First-principles data

Formula & System & Method & Remark & Result \\
\hline
isolated slab with 6 metal-atom layers built from bulk P21/c HfO2 in the (100) orientation & with 4 H2O taken up on each face per 27 Å² cell & r2SCAN+rVV10 & not checked against measurements; some molecules are loosely bound and turn easily; sensitive to the arrangement of H; the k-mesh can miss a band edge & E_vac − E_VBM averaged over both surfaces 7.62 eV; χ (mean of both faces) 3.01 eV; computed E_g (counting any surface states) 4.62 eV \\
isolated slab with 5 metal-atom layers built from bulk ferroelectric Pca21 ZrO2 in the (101) orientation & polar axis c, bare, faces named by its polarization as cut & one-shot HSE06 on r2SCAN+rVV10 orbitals and geometries & not checked against measurements; the film left that phase as it relaxed, and what it became depends on the search; the k-mesh can miss a band edge & ionization energy I at the face with positive polarization charge 7.38 eV; E_vac − E_VBM at the negative polar surface 7.38 eV; electron affinity (EA) on the face with positive polarisation charge 2.07 eV; electron affinity E_vac − E_C on the side with negative bound polarization charge 2.07 eV; computed E_g (counting any surface states) 5.32 eV \\
isolated slab with 2 metal-atom layers built from bulk P21/c Hf0.5Zr0.5O2 in the (001) orientation & Hf and Zr in alternate planes, with 2 H2O taken up on each face per 27 Å² cell & one-shot HSE06 on r2SCAN+rVV10 orbitals and geometries & not checked against measurements; sensitive to the arrangement of H; the k-mesh can miss a band edge & ionization energy (IE) on the side with the higher vacuum energy 7.35 eV; ionization energy of the surface with the lower vacuum level 7.10 eV; χ (face with higher E_vac) 1.56 eV; electron affinity (EA) on the lower-vacuum-level side 1.32 eV; computed E_g (counting any surface states) 5.78 eV \\